DFT results

crystal, space group, case, expt., theory, remark, result
Mg7CuO8, P4/mmm, "neutral Mg-site vacancy (V_Mg) (site 3 of 4), 32-atom cell, from the pure elements", -, DFT-PBEsol, "doubtful: a missing or small moment may come from starting with too little spin, or none", formation energy 6.78 eV
Ga5BAs6, P1, "Si-on-As substitution (Si_As) (site 5 of 6), 1 in 24", -, DFT (LDA), -, calculated widest gap near the Fermi level 0.376 eV; calculated gap between filled and empty levels 0.000 eV
Mg3HgSe4, P-43m, "Ga-on-Hg substitution (Ga_Hg), 1 in 4", -, DFT (LDA), doubtful: it includes the strain energy of another functional's geometry, substitution energy 0.17 eV
K2AuAgO4, Pm, "Hg substituting for Ag, 1 in 4", -, DFT-HSE06, -, lattice constant a 5.979 Å; lattice constant b 4.346 Å; lattice constant c 12.11 Å; mean distance from the doped site to its 4 nearest neighbours 2.105 Å; change in volume per atom 0.870 %
CuAg5Al9, C2, -, -, DFT-r2SCAN, -, density of states within about 0.4 eV of the Fermi level 0.311 states/eV per atom; energy of mixing from Ag2Al3 and Cu2Al3 in the Immm structure 11.94 meV/atom
Cu3VSSe3, R3m, -, -, DFT-r2SCAN, -, formation energy -0.62 eV per atom
La4Cu3Bi8, P-4m2, "neutral Cu-site vacancy (V_Cu) (site 2 of 3), 30-atom cell, from the pure elements", -, DFT-PBEsol, -, formation energy -0.05 eV
AlB2-type TiB2 (10-11), -, 10.1 Å film, "TiB2 (P6/mmm): work function = 3.95 eV (Richardson constant A = 35 A/cm2/K2, thermionic emission)", DFT-PBEsol, -, work function 4.60 eV